Computed values

[HSE06 (partly with r2SCAN force constants) + T-matrix and Boltzmann transport] C (Fd-3m), Pt on C's site, charge +2, no free-carrier scattering, 1e20 defects/cm³ (remark: the same calculation in r2SCAN missed its lab check on dopants that give free carriers; from a small supercell, whose images affect the defect strongly): average phonon-defect scattering rate at 4 THz due to force-constant changes only = 0.16 ns⁻¹, average phonon-defect scattering rate at 6 THz due to force-constant changes only = 0.89 ns⁻¹, average phonon-defect scattering rate at 8 THz due to force-constant changes only = 3.3 ns⁻¹, average phonon-defect scattering rate at 12 THz due to force-constant changes only = 46 ns⁻¹, average phonon-defect scattering rate at 16 THz due to force-constant changes only = 150 ns⁻¹, average phonon-defect scattering rate at 24 THz due to force-constant changes only = 100 ns⁻¹
[HSE06 (partly with r2SCAN force constants) + T-matrix and Boltzmann transport] 3C-SiC (F-43m), Ta on C's site, charge +3, Ta relaxed off the site, like an interstitial beside a vacancy, no free-carrier scattering, 1e20 defects/cm³ (remark: the same calculation in r2SCAN missed its lab check on dopants that give free carriers; the defect's scattering is probably a little low): average phonon-defect scattering rate at 2 THz due to force-constant changes only = 0.62 ns⁻¹, average phonon-defect scattering rate at 3 THz due to force-constant changes only = 3.9 ns⁻¹, average phonon-defect scattering rate at 4 THz due to force-constant changes only = 19 ns⁻¹, average phonon-defect scattering rate at 6 THz due to force-constant changes only = 320 ns⁻¹, average phonon-defect scattering rate at 8 THz due to force-constant changes only = 210 ns⁻¹, average phonon-defect scattering rate at 12 THz due to force-constant changes only = 220 ns⁻¹
[PBEsol (partly with r2SCAN force constants) + T-matrix and Boltzmann transport] β-gallium sesquioxide (C2/m, #12), interstitial fluorine (F(i)), q = -1, n_def = 1 × 10²⁰ cm⁻³, no scattering by free carriers (remark: the same calculation in r2SCAN missed its lab check on dopants that give free carriers; the defect's scattering is probably a little low): average phonon-defect scattering rate at 1.5 THz due to force-constant changes only = 1.5 ns⁻¹, average phonon-defect scattering rate at 2 THz due to force-constant changes only = 7.7 ns⁻¹, average phonon-defect scattering rate at 3 THz due to force-constant changes only = 44 ns⁻¹, average phonon-defect scattering rate at 4 THz due to force-constant changes only = 77 ns⁻¹, average phonon-defect scattering rate at 6 THz due to force-constant changes only = 83 ns⁻¹
[PBEsol (partly with r2SCAN force constants) + T-matrix and Boltzmann transport] ZnO (zinc monoxide), substitutional arsenic on the oxygen site (As(O)), neutral charge state, 1 unpaired electron, defect concentration 1 × 10²⁰ cm⁻³ (remark: the same calculation in r2SCAN missed its lab check; leaves out scattering by the defect's spin or reorientation; the longest shear waves are probably too slow; sensitive to a small gap between the defect's levels): average phonon-defect scattering rate at 0.5 THz due to force-constant changes only = 0.33 ns⁻¹, average phonon-defect scattering rate at 1 THz due to force-constant changes only = 5.6 ns⁻¹
[HSE06 (partly with r2SCAN force constants) + T-matrix and Boltzmann transport] diamond cubic Si (Fd-3m), Te on Si's site, charge +1, 1 unpaired electron, no free-carrier scattering, 1e20 defects/cm³ (remark: the same calculation in r2SCAN missed its lab check on dopants that give free carriers; leaves out scattering by the defect's spin or reorientation; from a small supercell, whose images affect the defect strongly): average phonon-defect scattering rate at 1 THz due to force-constant changes only = 0.19 ns⁻¹, average phonon-defect scattering rate at 1.5 THz due to force-constant changes only = 1.1 ns⁻¹, average phonon-defect scattering rate at 2 THz due to force-constant changes only = 4.4 ns⁻¹, average phonon-defect scattering rate at 3 THz due to force-constant changes only = 91 ns⁻¹, average phonon-defect scattering rate at 4 THz due to force-constant changes only = 110 ns⁻¹, average phonon-defect scattering rate at 6 THz due to force-constant changes only = 68 ns⁻¹